We ran DFT-LDA on trigonal PbBa2S3 (P-3m1) (ordered, space group P3m1, 17% unlike pairs) (remark: doubtful: it includes the strain energy of another functional's geometry) and found that its E − E(P-3m1 order, 33% unlike pairs) is 0.144 meV per atom.
We ran r2SCAN meta-GGA on Pb3S2Te (P-3m1) (P3m1 order with 17% unlike pairs) and found that its E − E(P-3m1 order, 33% unlike pairs) is 0.849 meV per atom.
We ran SevenNet-0 (machine-learned potential) on trigonal MgSr2Te3 (P-3m1) (ordered, space group P-3m1, 17% unlike pairs) and found that its E − E(P-3m1 order, 33% unlike pairs) is 4.755 meV per atom.
We ran r2SCAN0 on trigonal Sn3SeTe2 (P-3m1) (ordered, space group P3m1, 17% unlike pairs) (remark: doubtful: it includes the strain energy of another functional's geometry) and found that its E − E(P-3m1 order, 33% unlike pairs) is -0.388 meV per atom.
When trigonal Ba3OS2 (P-3m1) (ordered, space group P-3m1, 17% unlike pairs) is calculated with r2SCAN meta-GGA, the E − E(P-3m1 order, 33% unlike pairs) is -1.269 meV per atom.